formula  symmetry  case  functional  remark  result
reaction 5/8 WSi2(s) + WCl5(g) → 13/8 W(s) + 5/4 SiCl4(g)  -  -  optB88-vdW//rev-vdW-DF2  this method missed its lab check, putting depositions too far uphill  reaction energy (electronic) -2.42 eV; reaction free energy ΔG(T = 200 °C, p_i = 1 bar for each gas) -2.46 eV; reaction free energy ΔG(T = 300 °C, p_i = 1 bar for each gas) -2.46 eV; reaction free energy ΔG(T = 400 °C, p_i = 1 bar for each gas) -2.47 eV
Hf-doped W(100) (one substitutional dopant, site 1.5 Å below the surface)  -  -  RPBE on rescaled rev-vdW-DF2 geometries  the same calculation in rev-vdW-DF2 missed its lab check on pure metals  E_sub (Hf replacing W, solid Hf and W as references) 0.18 eV; impurity segregation energy, E(this site) − E(same site type 4.6 Å deep) -0.06 eV
CH3C(CH)CHC(CH3)CH2O on Ru(0001)  -  -  RPBE//rev-vdW-DF2  the same calculation in rev-vdW-DF2 missed its lab check  ΔE_f (vs. CH4(g), H2O(g), H2(g)) 7.80 eV
β-Si3N4  P63/m  Y on Si's site, charge +1, spin 1, about Cs symmetry, nucleus: N with 2 Si at 1.78 Å, with the most spin  DD-PBE0 on HSE06 geometries  -  isotropic hyperfine parameter A_iso of ¹⁴N 35.4 MHz; ¹⁴N anisotropic hyperfine constant b (A∥ = a + 2b) -19.1 MHz; C_Q(¹⁴N) -3.44 MHz; atomic spin population (Voronoi partitioning) 1.480 electrons
SiMe3Cl adsorbed on bare monoclinic HfO2(-111)  -  coverage 0.76 per nm², intact  HSE06-D3//r²SCAN+rVV10  not checked against measurements; at best metastable, as a reacted form is lower in r2SCAN+rVV10  binding energy to the surface (negative if bound) -1.00 eV
NiAl (CsCl prototype) with Al replaced by Ni at the Σ5 [001](210) STGB  -  solute coverage 2.73 atoms/nm²  r²SCAN + Landauer transport  this method missed its lab check on pure metals' clean boundaries; may not be converged  solute-induced increase in specific grain boundary resistance 0.172 fΩ m²; specific resistance 0.989 fΩ m²; average reflection probability R 50.2 %; Landauer G/A 0.5070 ×10¹⁵ S/m²
silicon vacancy close to the Si(001)/HfO2 interface  -  in Si, 3.1 Å from interface 1 (upper Si(001) face in contact with HfO2), site coordinated by 4 Si  HSE06 hybrid DFT  one site in one model; this method missed its lab check  A_iso(29Si) of the atom with the highest spin population, q = -1 -315.0 MHz
gas-phase DI process e⁻ + Rh(CO)(NO) → 2e⁻ + Rh(NO)⁺ + CO  -  -  PBE0-D3(BJ)//ωB97X-D3(BJ)  not checked against measurements  thermochemical threshold E_th(0 K) 9.96 eV
Σ83 (119)[1-10] symmetric tilt grain boundary in rock-salt ZrN  -  -  RPBE  not checked against measurements  excess energy of the grain boundary per unit area 1.847 J/m2
clean Si(001)-2×1, calculated in a cell of four dimers  -  reaction Ge2H6(g) → GeH3* + GeH3* (dissociative adsorption; the two halves go to facing atoms of two dimer rows) at whichever two nearby dimer atoms give the lowest path (bare Si and bare Si), 1.18 nm² cell  transition-state theory on r²SCAN+rVV10  this method missed its lab check on barriers; a spin crossing wasn't calculated; a state with two lone dangling bonds may have a lower, spin-polarized form  lg(r/s⁻¹) per free surface site, gas → TS, 1 Torr, 400 °C 1.9; lg(r/s⁻¹) per free surface site, gas → TS, 1 Torr, 600 °C 1.9; lg(r/s⁻¹) per free surface site, gas → TS, 1 Torr, 800 °C 2.0; lg(r/s⁻¹) per free surface site, gas → TS, 1 Torr, 1000 °C 2.0; log10(k/s⁻¹) from the adsorbed state at 400 °C 8.1; log10(k/s⁻¹) from the adsorbed state at 600 °C 9.1
P21/c-phase HfO2 with 3.12% of cation sites La, 3.12% of cation sites Sc and 1.56% of O sites vacant to compensate charge  -  unstressed, disorder represented by a single Hf30LaScO63 quasirandom cell  DFT-LDA  not checked against measurements  mean optical dielectric constant 4.97
lutetium nickel germanide LuNi2Ge2  I4/mmm, No. 139  single-crystalline, (111) top surface, in-plane current with I ⟂ [1-10], specularity parameter p = 0 at all surfaces  r²SCAN + a Boltzmann size-effect model  not checked against measurements; its bulk resistivity comes from a calculation that missed its lab check  thin-film resistivity at 295 K and 5 nm thickness 24.3 μΩ·cm; thin-film resistivity at 295 K and 10 nm thickness 20.5 μΩ·cm; thin-film resistivity at 295 K and 20 nm thickness 18.6 μΩ·cm
bare Cu(111)  -  RuO4 adsorbed on a full inhibitor layer of pivalic acid (bound by tBuCOOH → C5H9O2* + ½ H2; 3.4 per nm²), 1.48 nm² cell  rev-vdW-DF2//r²SCAN+rVV10  not checked against measurements; the inhibitors move aside, over an unknown barrier  molecular E_ads, negative for exothermic adsorption -2.31 eV
amorphous InGaZnO4 of low density (5.53 g/cm³)  -  In atom (bonded to 5 O at 2.07 to 2.16 Å), defect-free, quenched sample 4  HSE06 on r²SCAN geometries  such values missed their lab check, which had only other elements; a learned potential made the glass  ¹¹⁵In NQCC (C_Q) 274 MHz
the gas-phase reaction [Cd(OEt)2]2 → 2 Cd(OEt)2  -  -  PBE0-D3(BJ)  not checked against measurements  Δ_dissH(298 K) 144.7 kJ mol⁻¹; reaction entropy ΔS_r (298 K, 1 bar) 169 J/(mol K)
magnesium nickel germanide MgNiGe  Pnma, No. 62  Fuchs–Sondheimer p = 0, no grain-boundary scattering, averaged over orientations  r²SCAN + a Boltzmann size-effect model  not checked against measurements; its bulk resistivity comes from a calculation that missed its lab check  resistivity of a 5 nm wide square wire at 295 K 53.7 μΩ·cm; resistivity of a 10 nm wide square wire at 295 K 37.0 μΩ·cm; resistivity of a 20 nm wide square wire at 295 K 28.4 μΩ·cm; resistivity of a 50 nm wide square wire at 295 K 23.3 μΩ·cm
3R-moly disulfide  -  point defect Sb_Mo  r²SCAN+rVV10  -  unpaired electron count at charge 0 1; unpaired electron count at charge -1 0.0; local magnetic moment on the Sb atom in charge state 0, within its PAW sphere 0.01 Bohr magnetons
InF3(01-12)  -  reaction In* + 3 F* + 2 SiI4(g) → In vacancy + InFI2(g) + 2 SiFI3(g) at a top In atom (originally bonded to 6 F), 1.17 nm² cell  ωB97M-V//r²SCAN+rVV10  r2SCAN+rVV10 missed its lab check on which materials etch  net reaction energy per atom removed 1.72 eV
a 2-atom Rh cluster on α-cristobalite SiO2(101) with 4.9 Si-CH3 per nm²  -  unreacted with the surface  HSE06+D3(BJ)//r²SCAN+rVV10  the same calculation in r2SCAN+rVV10 missed its lab check; rests on an intact structure that is metastable against reacting with the surface; the program warned about an electronic state  energy of the heaped or upright form less the flat-lying form 0.39 eV
fluorinated w-ZnO(10-10) (11.9 F/nm²)  -  ligand transfer F* + BBr3 → Br* + BFBr2, which hands Br to a top Zn atom (originally bonded to 4 F and 1 O), 1.34 nm^2 surface supercell  RPBE//r²SCAN+rVV10  not checked against measurements; the surface is metastable, as it has a lower form  ΔE_ads before reaction (negative if bound) 0.03 eV; E_rxn, isolated reactants to isolated products -1.17 eV; E(adsorbed products) − E(separated reactants) -0.97 eV; desorption energy (E_des) of the gas-phase product -0.21 eV
gas-phase reaction W(CH3)6 → W(CH3)5 + CH3  -  -  ωB97M(2)//PBE0-D3(BJ)  -  enthalpy of reaction at 298 K 164.9 kJ mol⁻¹
organosilicate glass (SiCOH) with CH2 as a quarter of its bridges (modelled as Si32C16O48H32)  -  reaction Si-O + HBr → Si-Br + H-O of one molecule with one Si-O bond, at the bond with the lowest transition state found  r²SCAN on r²SCAN+rVV10 geometries  barely checked against measurements; the glass is a bond-switching model; probably about 0.2 eV too low, to judge by coupled cluster on molecules; the attacked bond doesn't fully break  transition-state energy above the molecule's lowest state beside the bond 1.09 eV
Cu cluster with 6 atoms on Ta(110)  -  before reaction with the surface  r²SCAN+rVV10  this method missed its lab check  energy of the heaped or upright form less the flat-lying form 1.03 eV
gas-phase reaction SiH(NMe2)3 + NH3 → Si(NH2)(NMe2)3 + H2  -  -  CCSD(T)//PBE0-D3(BJ)  -  enthalpy of reaction at 298 K -55.7 kJ mol⁻¹